crystal, space group, system, functional, remark, result
Zn₂VO₄, Imma, "Zn-site Li (Li_Zn) (4-fold site), 1 in 8", HSE06 hybrid DFT, doubtful, calculated largest energy gap near the Fermi level 1.169 eV
Ba2Ca3Ag2, C2/m, "(110) surface, 4.2 Å film", r2SCAN+SOC, doubtful: it includes the strain energy of another functional's geometry, surface energy γ 0.5 J/m²
InGa₆P₇, R3m, "Ga-site Zn (Zn_Ga) (site 1 of 6), 1 in 18", GGA-PBEsol, doubtful: it relaxed to a cell whose proportions differ from the given one's by over 8%, substitutional energy 0.8 eV
TaCo, P63/mmc, -, GGA-PBEsol, -, volume 14 Å3/atom
MgAgP, F-43m, "(110) surface, 8.6 Å film", HSE06 hybrid DFT, -, surface energy γ 0.7 J/m²
Ti₄In, -, "slab model of the (010) surface, about 8 Å thick ({001} on the underlying tetragonal axes), with Sn for the outermost In", GGA-PBEsol, -, magnetic moment per atom 0.2 μB/atom
YScSe2, P4/mmm, "neutral Sc-on-Se antisite (next to 4 Sc and 2 Y), 32-atom cell, from the pure elements", MACE-MPA-0 (machine-learned potential), -, E_form 4.9 eV
La₂FeAlO₆, C2/m, -, GGA-PBEsol, not the ground state, largest atomic spin magnetic moment 3.879 μB